Calculated properties

r²SCAN predicts that trigonal CHfNNb (P3m1, no. 156) has an average volume per atom of 11.4 Å³ per atom.
GGA-PBE gives orthorhombic ordered PtGe0.5Si0.5 (Pmn21, no. 31) an average volume per atom of 16.1 Å³ per atom.
PET-MAD-S 1.6 (machine-learned potential) predicts that tetragonal CHf2N (P4/nmm, no. 129) (4 + 4 superlattice) has an average volume per atom of 12.1 Å³ per atom.
PET-OMAD-S (machine-learned potential) predicts that B4AsPSb2 (R3m) (1 + 1 superlattice) has an average volume per atom of 15.1 Å³ per atom.